{"formula": "dysprosium platinum germanide DyPtGe", "sg": "Pnma", "xc": "r2SCAN", "energy of formation [eV/atom]": -1.25}
{"formula": "sodium copper fluoride Na5CuF8", "sg": "Cmmm", "xc": "r2SCAN", "distance to the next valence band of its spin [eV]": 0.20, "distance to the valence top of the other spin [eV]": 0.25}